According to transition-state theory on r²SCAN+rVV10, H2 adsorbed on Si(100)-(2×1), with one H on each dimer atom, carrying the product of Si-H* + MoCl5 → Si-MoCl4* + HCl (surface cell area 1.18 nm²) (remark: not checked against measurements) has a log10 of the frequency factor for molecular desorption in s⁻¹ at 250 °C of 11.7, a log10(k_des/s⁻¹) for molecular desorption at 150 °C of 12.4, a log10(k_des/s⁻¹) for molecular desorption at 250 °C of 12.3, a log10(k_des/s⁻¹) for molecular desorption at 350 °C of 12.2 and a log10(k_des/s⁻¹) for molecular desorption at 450 °C of 12.1.
At the transition-state theory on r²SCAN+rVV10 level, H2 adsorbed on methylated amorphous SiO2 (a model of SiOCH), with 2.8 Si-CH3 and 1.4 OH per nm², carrying the product of O-H* + Ru(tmm)(CO)3 → O-Ru(CO)3(tmm·H)* (surface cell area 1.45 nm²) (remark: not checked against measurements; one patch of a glass that a learned potential made; the precursor's own reaction is doubtful; the slab may have a lower form) shows a log10 of the frequency factor for molecular desorption in s⁻¹ at 250 °C of 12.6, a log10(k_des/s⁻¹) for molecular desorption at 150 °C of 12.9, a log10(k_des/s⁻¹) for molecular desorption at 250 °C of 12.9, a log10(k_des/s⁻¹) for molecular desorption at 350 °C of 12.8 and a log10(k_des/s⁻¹) for molecular desorption at 450 °C of 12.8.
At the transition-state theory on r²SCAN+rVV10 level, H2 adsorbed on a full inhibitor layer of (dimethylamino)trimethylsilane (bound by SiMe3(NMe2) + H* → SiC3H9* + C2H7N; 3.9 per nm²) on a-Ta2O5 slab with 4.7 surface OH per nm² (surface cell area 1.27 nm²) (remark: this method missed its lab check on layers' densities and losses; one patch of a glass that a learned potential made; the slab has a lower form) shows a log10 of the frequency factor for molecular desorption in s⁻¹ at 250 °C of 12.2, a log10(k_des/s⁻¹) for molecular desorption at 150 °C of 12.5, a log10(k_des/s⁻¹) for molecular desorption at 250 °C of 12.5, a log10(k_des/s⁻¹) for molecular desorption at 350 °C of 12.4 and a log10(k_des/s⁻¹) for molecular desorption at 450 °C of 12.3.
According to transition-state theory on r²SCAN+rVV10, H2 adsorbed on a full inhibitor layer of acetic acid (bound by AcOH → C2H3O* + O* + ½ H2; 3.9 per nm²) on clean (110) facet of Mo (surface cell area 1.54 nm²) (remark: this method missed its lab check on layers' densities and losses) has a log10 of the frequency factor for molecular desorption in s⁻¹ at 250 °C of 12.4, a log10(k_des/s⁻¹) for molecular desorption at 150 °C of 12.6, a log10(k_des/s⁻¹) for molecular desorption at 250 °C of 12.6, a log10(k_des/s⁻¹) for molecular desorption at 350 °C of 12.6 and a log10(k_des/s⁻¹) for molecular desorption at 450 °C of 12.5.
At the transition-state theory on r²SCAN+rVV10 level, H2 adsorbed on β-Si3N4(0001) with 6.0 OH and 6.0 NH per nm², carrying the product of O-H* + Ru(tmm)(CO)3 → O-Ru(CO)3(tmm·H)* (surface cell area 1.50 nm²) (remark: not checked against measurements; the slab has a lower form) shows a log10 of the frequency factor for molecular desorption in s⁻¹ at 250 °C of 12.7, a log10(k_des/s⁻¹) for molecular desorption at 150 °C of 12.9, a log10(k_des/s⁻¹) for molecular desorption at 250 °C of 12.9, a log10(k_des/s⁻¹) for molecular desorption at 350 °C of 12.9 and a log10(k_des/s⁻¹) for molecular desorption at 450 °C of 12.8.
According to transition-state theory on r²SCAN+rVV10, H2 adsorbed on a full inhibitor layer of acetic acid (bound by AcOH → C2H3O2* + ½ H2; 7.4 per nm²) on clean (110) facet of W (surface cell area 1.48 nm²) (remark: this method missed its lab check on layers' densities and losses) has a log10 of the frequency factor for molecular desorption in s⁻¹ at 250 °C of 12.1, a log10(k_des/s⁻¹) for molecular desorption at 150 °C of 12.7, a log10(k_des/s⁻¹) for molecular desorption at 250 °C of 12.6, a log10(k_des/s⁻¹) for molecular desorption at 350 °C of 12.5 and a log10(k_des/s⁻¹) for molecular desorption at 450 °C of 12.4.